DFT results

When the reaction Zr-O + NH3 → Zr-NH2 + H-O of one molecule with one Zr-O bond in ZrSiO$_4$ (amorphous) (representative Zr–O bond of 2.19 Å, attacked Zr 7-coordinated by O, leaving O bonded to 1 Si and 2 Zr at 102° and 105° to the bond, transition state) is calculated with r2SCAN+rVV10 (remark: a learned potential made the glass; other bonds change too; leaves out any barrier to the bond's final parting), the Bader charge of the attacked Zr is 2.60 e, the Bader charge of the leaving O is -1.49 e, the Bader charge of the molecule's N is -1.48 e and the Bader charge of the transferred H is 0.64 e.